First-principles data

Within ωB97M-V//ωB97X-D3(BJ), the gas-phase dissociation (SiMe2OMe)2O → CH3Si(O)(CH3)OCH3 + SiMe2(OMe) (parent molecule: 1,3-dimethoxytetramethyldisiloxane) (remark: not checked against measurements) is found to have a bond dissociation energy D_0 of 6.11 eV.

Within B2GP-PLYP-D3(BJ)//ωB97X-D3(BJ), the CF3CFCF2CF2CF2CF3 + F channel of gas-phase C6F14 dissociation (parent molecule: perfluorohexane) (remark: not checked against measurements) is found to have a bond dissociation energy D_0 of 4.79 eV.